compound & symmetry & system & theory & result \\
\hline
BIr & P$\bar{6}$m2, #187 & - & r²SCAN & imaginary part of the interband dielectric function at 3 eV 14; imaginary part of the interband dielectric function at 5 eV 12 \\
C₁₀H₈AgN₃O₂ & P2/c, #13 & - & r2SCAN+rVV10 & electron band mass 3.70 m_e \\
Ag$_2$F$_9$Fr$_3$ & P$\bar{3}$m1, #164 & - & r²SCAN & magnetic moment 0.00 μB per atom \\
Cu$_2$Hf$_3$Zn$_9$ & Immm, #71 & - & r²SCAN & cell volume per atom 15.1 Å3/atom \\
BaGaSn$_2$ & P2$_1$/m, #11 & - & r²SCAN & real permittivity ε′ at 633 nm 8.5; imaginary permittivity ε″ at 633 nm 22 \\
CaFeP & P4/nmm, #129 & - & r2SCAN+rVV10 & average QTAIM charge of Ca 1.31 e; average QTAIM charge of Fe 0.38 e; average QTAIM charge of P -1.69 e \\
Al$_3$FeSi$_2$Ti$_3$ & P$\bar{6}$2m, #189 & - & r²SCAN & cell volume per atom 14.7 Å3/atom \\
VCrRhPt & I-4m2 & - & r²SCAN & imaginary part of the interband dielectric function at 3 eV 27; imaginary part of the interband dielectric function at 5 eV 7.6 \\
KCr3O8 & C2/m & - & r2SCAN+U & elastic modulus c$_{46}$ 0.3 GPa \\
NbO$_6$Sr$_2$Zr & Fm$\bar{3}$m, #225 & - & r²SCAN & colour parameter L* 25; a* value -10; b* value -12; C* value in CIELAB color space 16 \\
Rh$_2$Si$_2$Sr & I4/mmm, #139 & - & r²SCAN & bulk modulus 92 GPa \\
F$_4$LiPbTl & P2$_1$/m, #11 & - & r²SCAN & calculated bandgap 4.65 eV \\
Ga$_4$Ir$_2$Mn & R$\bar{3}$m, #166 & - & r²SCAN & electronic density of states N(E$_F$) with SO coupling 0.26 per eV per atom \\
CrO$_{11}$P$_4$ & P$\bar{1}$, #2 & - & r2SCAN+U & electron occupation of the 3d subshell per chromium atom 4.3; centre of gravity of the occupied Cr 3d states with respect to the top of the valence band -1.64 eV; electron occupation of the 3p subshell per phosphorus atom 0.8; centre of gravity of the occupied P 3p states with respect to the top of the valence band -7.75 eV; electron occupation of the 2p subshell per oxygen atom 4.5; centre of gravity of the occupied O 2p states with respect to the top of the valence band -6.32 eV \\
Cr$_2$Ir$_9$Ni & P4/mmm, #123 & - & r²SCAN & electric field gradient V$_{zz}$ at Cr -0.44 ×10²¹ V/m²; Cr quadrupolar asymmetry parameter η$_Q$ 0.00; modulus of the chromium nuclear quadrupole coupling e²Qq/h 1.59 MHz; highest pure quadrupole resonance frequency of chromium 0.793 MHz; electric field gradient V$_{zz}$ at Ni -0.56 ×10²¹ V/m²; Ni quadrupolar asymmetry parameter η$_Q$ 0.00 \\
GeMn$_2$Ni$_9$ & P4/mmm, #123 & - & r²SCAN & E$_f$ -0.21 eV/atom \\
LaSn$_2$Sr & P4/mmm, #123 & - & r²SCAN & ⟨V$_{Bader}$⟩(Sr) 20.8 Å^3; ⟨V$_{Bader}$⟩(La) 25.2 Å^3; ⟨V$_{Bader}$⟩(Sn) 39.6 Å^3 \\
Ca3Rh & Pnma & - & r²SCAN & real permittivity ε′ at 633 nm -4.2; imaginary permittivity ε″ at 633 nm 12 \\
Ac$_2$NpO$_5$ & C2/c, #15 & - & r2SCAN+U & E$_f$ -3.67 eV/atom \\
Al$_{19}$AuLa$_5$ & I4mm, #107 & - & r²SCAN & average QTAIM charge of La 1.36 e; average QTAIM charge of Au -3.07 e; average QTAIM charge of Al -0.20 e \\
Al$_2$AuFeIr$_2$Ti$_2$ & P$\bar{4}$m2, #115 & 193Ir nuclear gamma resonance (NGR) spectrum & r²SCAN & average isomer shift relative to Ir metal 0.98 mm/s \\
NNp$_2$OS & P3m1, #156 & - & r2SCAN shifted to the HSE06 gap & calculated absorption onset energy minus bandgap 0.10 eV; photon energy hν at the 10 per micron onset of direct absorption 1.36 eV; α at 589 nm (direct transitions only) 38 per μm; ideal solar cell efficiency for a 0.5 μm thick absorber with direct absorption only 29.5 % \\
Ca$_2$Ge$_4$Ir$_3$Pt & P$\bar{4}$m2, #115 & - & r²SCAN & reflectivity for light of wavelength 450 nm 49 %; reflectivity for light of wavelength 550 nm 54 %; reflectivity for light of wavelength 633 nm 63 %; reflectivity for light of wavelength 650 nm 65 % \\
As$_3$BaMo$_3$ & P6$_3$/m, #176 & - & r²SCAN & real permittivity ε′ at 633 nm 18; imaginary permittivity ε″ at 633 nm 12 \\